DFT results

Crystal & Space group & System & Functional & Result \\
\hline
CrB-type ScSi & - & -3% uniaxial strain parallel to [010] & AM05 & electronic density of states near the Fermi level (within about 0.2 eV) 0.527 states/eV per atom; avg. Fermi velocity v_F 4.269 10⁵ m/s \\
Ge6SiO8 & F-43m & - & r2SCAN & median of the optical transition energies 6.721 eV \\
Ga3AlPAs3 & P3m1 & +2% (0001) biaxial strain & AM05 & calculated direct gap E_g,dir 0.588 eV \\
Co-Ru-Cu compound CoRu2Cu & P4/mmm & - & r2SCAN & lattice parameter a 2.613 angstrom; lattice constant c 7.305 angstrom; ρ_calc 10.80 g/cc; average nearest-neighbour interatomic distance 2.563 angstrom; average distance from Ru to its 12 nearest neighbors 2.604 angstrom \\